First-principles data

beryllium cadmium oxide BeCdO2 (I-42d), at 6 GPa by GGA-PBEsol (remark: without LO-TO splitting) → highest-frequency Γ mode without LO–TO splitting 747 cm⁻¹
Ga5N2PAs2 (Cm) by PET-OMat-S (machine-learned potential) → lowest q = 0 optical phonon frequency ν_opt (minus sign if imaginary) 65.85 cm⁻¹